First-principles data

When a surface Ti atom (bonded to 5 N, and to F and W of the adsorbate; 0.1 Å above the adsorbate-free surface's top heavy atom; one of 2 alike) beside the adsorbed product of the step WF5* → WF4* + F* (earlier: WF6 dissociates at its bond to F) on clean TiN(100) (adsorbed at a surface density of 0.86 × 10¹⁴ per cm²) is calculated with r²SCAN on r²SCAN+rVV10 geometries (remark: the product may have lower forms), the Bader charge of Ti (ground state) is 1.78 e and the Bader charge of Ti (with the core hole, counting its charge) is 1.43 e.

We ran DFT (r2SCAN) on Cd dissolved in ditantalum nitride (#162) (chemical-potential range limited by precipitation of the pure elements or by vacancies forming spontaneously, without other compounds as competing phases) (remark: this method missed its lab check) and found that its equilibrium activation energy of diffusion by Ta vacancies, from its most stable site (Ta-rich) is 6.06 eV and its equilibrium activation energy of diffusion by Ta vacancies, from its most stable site (N-rich) is 4.52 eV.

We ran ωB97M-V/SMD//B3LYP-D4 on the second intermediate in the aqueous cleavage of the B-N bond of B(NH2)2-NHB(NH2)2 (a cluster model of boron nitride) by water (3 further explicit waters, in pure water, associative path; at this point: adduct) and found that its B-N Wiberg bond order (bond to the leaving group) is 0.65, its intrinsic atomic orbital charge on the central B is 0.80 e, its intrinsic atomic orbital charge on the leaving N is -0.73 e and its B-O Wiberg bond order (new bond) is 0.91.

When Pca2₁ ZrO2 with 6.25% Eu on cation sites, compensated by vacancies on 1.56% of O sites (at zero stress, single quasirandom Zr30Eu2O63 supercell without domain walls, tensor axes: 1 long axis, 3 along P (P = 0 in fluorite)) is calculated with r²SCAN+rVV10, the clamped-ion piezoelectric constant e33 is 0.60 C/m², the internal-strain part of the piezoelectric constant e33 is -1.80 C/m² and the clamped-ion elastic constant C33 is 421 GPa.

When substitutional Rh on the Ti site in titanium diboride (#191) (chemical-potential range limited by precipitation of the pure elements or by vacancies forming spontaneously, without other compounds as competing phases) is calculated with RPBE on r²SCAN geometries (remark: not checked against measurements; may not be converged with the cell's size), the solution energy (Ti-rich, Rh from bulk Rh) is 4.30 eV and the solution energy (B-rich, Rh from bulk Rh) is 1.20 eV.

When substitutional Y on the Zr site in HZO (#7) (total magnetic moment 1 μB for q = 0 and 0 μB for q = -1) is calculated with DD-r²SCAN + one-dimensional multiphonon theory with HSE06 coupling (remark: the same atoms are lower as another defect; the host also self-traps holes; from an extrapolated curve; near or past the s-wave limit, so it only shows fast capture; such values missed their lab check badly, and real capture can be far faster), the direct multiphonon capture cross-section at 300 K (hole capture at charge -1) is 4.6e-13 cm².

When an antiparallel bilayer of GaSe-type AlSe on GaSe sliding from AbbA BaaB to AbbA CbbC stacking (stacking sequence read from the bottom up, capital letters denote anions, lattice-matched by strain) is calculated with rev-vdW-DF2 (remark: not checked against measurements), the lattice constant is 3.769 Å, the change in the electrostatic potential step (vacuum above minus below) is 23.1 mV and the switchable 2D polarization (half the magnitude of the change in the vertical dipole per area) is 0.102 pC/m.

When the band of the O-H stretch of hydrogen-bonded OH bonded to Si (the higher in wavenumber of 2 such; one mode per cell) at the reacting site after the step O-HfCl3* + HCOOH → O-HfCl2(O2CH)* + HCl (earlier: HfCl4 binds at O-H and loses Cl as HCl) on hydroxylated (101) face of α-cristobalite SiO2 with 4.9 OH nm⁻² present as single silanols (cell area 1.6 nm²) is calculated with DFT-PBEsol (remark: another conformer than in r2SCAN+rVV10; the product may have lower forms), the mean length of the stretching bonds is 0.984 Å.

We ran r²SCAN on r²SCAN+rVV10 geometries on an O atom (bonded to C; O-C 1.15 Å; one of 2 alike) of intact adsorbed Mo(CO)6 on bare C54-TiSi2(001) (coverage 0.64 per nm²) (remark: the thin slab distorts; the surface is metastable, as it has a lower form; at best metastable, as a reacted form is lower) and found that its Bader charge of O (ground state) is -1.15 e.

We ran r²SCAN + Landauer transport on the [1-100](11-26) symmetric tilt GB (tilt axis, then GB plane) in hcp Zr (remark: this method missed its lab check; a lower structure may exist; may depend on the cell's size) and found that its specific resistance is 1.73 fΩ m², its mean electron reflection probability is 50.1 % and its Landauer conductance per area is 0.2894 ×10¹⁵ S/m².

When a surface O atom (bonded to H and Si, and to Ta of the adsorbate; donating an H bond to O; 0.1 Å below the adsorbate-free surface's top heavy atom) beside intact adsorbed TaF5 on Si(100)-(2×1), with one OH and one H on each dimer, and every OH on the same side of the row (coverage 0.85 per nm²) is calculated with PBEsol ΔSCF on r²SCAN+rVV10 geometries (remark: its lab check passed, but had no case like this; the surface is metastable, as it has a lower form), the core-level O 1s binding energy (from the vacuum level of the adsorbate-free surface, calibrated to one measured line) is 537.47 eV.

When one Ne atom in HfAl2O5 (amorphous) (at one cell's bottleneck, in a ring of 4 Al, 1 Hf and 5 O atoms, centred 1.87 Å from the nearest atom of the undisturbed glass, closest contact Ne to O 2.19 Å, at the transition state) is calculated with r²SCAN+rVV10 (remark: a learned potential made the glass; the top is approximate, as no saddle converged), the Bader charge of Ne is -0.07 e, the largest displacement of an atom of the glass is 0.35 Å and the strain energy of the glass is 0.50 eV.

We ran RPBE//r²SCAN+rVV10 on the reaction Zn(acnac)2* → Zn vacancy + Zn(acnac)2(g) (acnac = 4-iminopent-2-en-2-olate) at a top Zn atom (originally bonded to 5 F) on (110) ZnF2 (1.65 nm² surface cell) (remark: not checked against measurements; a state may be metastable) and found that its desorption energy of the etch product is -0.81 eV.

When S on O's site next to S on O's site in β-Ga2O3 (C2/m) (charge +2, on the O site with 3 Ga at 1.84 to 1.94 Å, atom: O with 4 Ga at 1.90 to 2.09 Å, 3.0 Å from the defect) is calculated with HSE06 ΔSCF on r²SCAN geometries (remark: such values missed their lab check), the core-level O 1s binding-energy shift (relative to the same site in the perfect crystal) is 0.80 eV and the core-level O 1s binding-energy shift (relative to the mean over O's sites in the perfect crystal) is 0.90 eV.

We ran ωB97X-D3(BJ) on the transition state for the protolysis reaction PtCl2(CO)2 + CH3C(O)OH → Pt(CH3C(O)O)Cl(CO)2 + HCl in the gas phase (step 2 of 2 on the singlet surface) and found that its magnitude of the imaginary frequency is 534 cm-1 and its total Hirshfeld charge on the first reactant's atoms is 0.02 e.

We ran rev-vdW-DF2 on *CH2CH(CH)O → *CHCH(CH)O + *H over Rh(100) (remark: not checked against measurements) and found that its reaction energy (each species adsorbed separately) is 0.09 eV.

We ran r²SCAN ΔSCF on Li in an interstitial position next to substitutional As on the N site in wurtzite gallium(III) nitride (charge +1, atom: Ga with 3 N at 1.89 to 1.99 Å, 1 As at 2.28 Å and 1 Li at 2.36 Å, 2.3 Å from the defect) (remark: such values missed their lab check, which had only other elements) and found that its core-level Ga 2p binding-energy shift (relative to the perfect crystal) is 0.50 eV, its initial-state part of the Ga 2p shift (relative to the perfect crystal) is 0.79 eV and its final-state (screening) part of the Ga 2p shift (relative to the perfect crystal) is -0.29 eV.

When substitutional Co on the Zn site in wurtzite zinc(II) oxide (#186) (defect conc. 1E20/cm³, zero charge, 3 unpaired e⁻) is calculated with r²SCAN + T-matrix and Boltzmann transport (remark: this method missed its lab check; leaves out scattering by the defect's spin or reorientation; the change in the bonds probably reaches beyond the atoms calculated), the lattice thermal conductivity at 300 K (perpendicular to c) is 46.1 W/(m K) and the lattice thermal conductivity at 300 K (along c) is 50.8 W/(m K).

When the aqueous cleavage of the Si-Si bond of SiF3-SiH3 (a cluster model of silicon) by OH⁻ with N(CH3)4⁺ (3 further explicit waters, etchant at 1 mol/L, its parts already together, associative path) is calculated with LC-ωPBE-D3(BJ)/SMD//B3LYP-D4 (remark: this method missed its lab check; no saddle was found, so a constrained structure stands in for it), the Gibbs energy of the first transition state relative to the separated reactants (Si-O forms and H transfer, 25 °C) is 35.9 kJ/mol.

We ran r²SCAN on HSE06 geometries on substitutional Cr on the La site in A-lanthanum(III) oxide (charge -2, spin 5/2, about C1 symmetry, nucleus: O with 1 Cr at 2.03 Å and 3 La at 2.35 to 2.43 Å, 2.03 Å from the atom with the most spin, mean of 2 alike) (remark: this charge is never the stable one; the ground state is unsure; in a test radical the isotropic part was over 25% off the all-electron value) and found that its isotropic ¹⁷O hyperfine coupling a is -0.54 MHz and its axial ¹⁷O hyperfine coupling b (A∥ = a + 2b) is 1.16 MHz.

We ran DD-RSH-CAM on P in an interstitial position in MgZn7Se8 (#216) (ordered alloy) (remark: a lower state may be missing; the guest may have taken a host atom's site; a further charge may be stable; this method missed its lab check) and found that its highest stable charge is 3 e.

When the reaction O-H* + Ta(NtBu)(NEt2)3 → O-Ta(NtBu)(NEt2)2* + HNEt2 (first ligand exchange) on hydroxylated monoclinic ZrO2(-111) surface with a bridging OH density of 4.5 nm⁻² (1.33 nm² surface cell) is calculated with r²SCAN+rVV10, the H-N distance at the transition state (a bond that the reaction forms) is 2.05 Å, the Ta-O distance at the transition state (a bond that the reaction forms) is 2.17 Å, the O-H distance at the transition state (a bond that the reaction breaks) is 0.98 Å, the Ta-N distance at the transition state (a bond that the reaction breaks) is 2.13 Å and the lower bound on the transition state's imaginary frequency is 52 cm-1.

When an O atom (bonded to 1 In and 2 Ga at 1.86 to 2.18 Å) in amorphous InGaZnO_x (In/Ga/Zn molar ratio 1/2/1) (quenched structure 5, no defects) is calculated with HSE06 on r²SCAN geometries (remark: such values missed their lab check; a learned potential made the glass), the quadrupole coupling C_Q of ¹⁷O is 5.79 MHz.

We ran LAK on r²SCAN geometries on Mg-doped 3C-SiC (F-43m) with 3.12% of the C sites substituted (1.5×10²¹ cm⁻³) (neutral impurities periodically arranged on sites of 3m symmetry, undoped crystal's r2SCAN cell dimensions, no spin-orbit interaction) (remark: not checked against measurements; another form is close in energy, and other methods may prefer it) and found that its band velocity relative to the undoped band's (corrected for the array's band folding, valence band, at the level that one hole per dopant would reach) is 0.92, its spectral weight kept by the unfolded band (valence band, at the level that one hole per dopant would reach) is 72 %, its share of the band on Mg (valence band, at the level that one hole per dopant would reach) is 0.2 % and its share of the band on the replaced atom before doping (valence band, at the level that one hole per dopant would reach) is 2.3 %.

When a Zn atom (bonded to 4 O; 3.73 Å from the defect) at interstitial H (charge +1; as a hydroxyl; nearest metals Ga at 2.4 Å, Zn at 2.6 Å, In at 2.7 Å, Ga at 3.2 Å and Zn at 3.3 Å) in amorphous InGaZnO4 with a low mass density of 4.75 g cm⁻³ is calculated with DFT (r2SCAN) (remark: such values missed their lab check; a learned potential made the glass; includes a lasting rearrangement of the glass), the quadrupole coupling C_Q of ⁶⁷Zn is -13.8 MHz and the field-gradient asymmetry η is 0.41.

We ran r²SCAN+rVV10 on a (111)-stacked superlattice of perovskite-structured CaTiO3 and CaZrO3 (3 cation layers alternating with 1, no applied stress, P21/c space group) (remark: not checked against measurements) and found that its largest displacement of O from its ideal site is 0.57 Å.

When Hf0.5Zr0.5O2 in the monoclinic P21/c phase with cation-site fractions of 6.25% La and 6.25% Gd and a compensating O-site vacancy fraction of 3.12% (stress-free, Hf14Zr14La2Gd2O62 SQS supercell, one configuration) is calculated with r²SCAN+rVV10, the density is 7.826 g/cm³ and the effective polar phonon frequency is 323 cm-1.

We ran r²SCAN+rVV10//rev-vdW-DF2 on the reaction AlH(CH3)2* → AlH(CH3)* + CH3* on Al/Sc-terminated Al3Sc(111) precovered with 2.5 Me-amd per nm² (2.03 nm² cell, Me-amd: N,N'-dimethylacetamidinate) (remark: this method puts whole depositions too far uphill) and found that its reaction energy (each species adsorbed separately) is 0.27 eV.

When (O2)_i in a-InZnO (In:Zn = 1:1) (at a site beside a void where it rests at charge 0 as a triplet O2 molecule, with O bonded to Zn at 2.30 Å, In at 2.46 Å, and O bonded to Zn at 2.47 Å, Fermi level at the conduction band minimum, against O2 gas) is calculated with HISS (remark: a learned potential made the glass; not checked against measurements, and a related check on crystals missed; without dispersion; one site in one model), the formation energy (charge -1) is 0.85 eV.

We ran rev-vdW-DF2 on CH3 on δ-Ni2Si(100) in the b < a < c setting, Ni-terminated, precovered with Si (13.4 nm⁻²) (surface cell area 1.05 nm²) (remark: the surface itself rearranges) and found that its net Bader charge on the adsorbate is -0.64 e, its work function change on adsorption is -0.35 eV and its highest harmonic wavenumber of the adsorbate is 3018 cm-1.

We ran G0W0@ωB97X-D3(BJ)//ωB97X-D3(BJ) on gaseous FeBr(CO) (name: bromo(carbonyl)iron) (remark: not checked against measurements) and found that its binding energy of occupied level 13 (counted from the highest, with levels of like energy grouped) is 22.7 eV and its binding energy of occupied level 14 (counted from the highest, with levels of like energy grouped) is 35.7 eV.

When Sc on Al's site next to interstitial N in wurtzite AlN (P63mc) (charge 0, spin 1/2, about Cs symmetry, nucleus: Sc with 6 N at 2.03 to 2.78 Å, part of the defect, 2.08 Å from the atom with the most spin) is calculated with r²SCAN on HSE06 geometries, the net spin on the atom (in its Voronoi cell) is -0.013 electrons.